Sn7Co2Pr3 (#65) by r2SCAN (remark: another defect is cheaper) => energy cost of the most favourable interchange of two atoms of different species 1.72 eV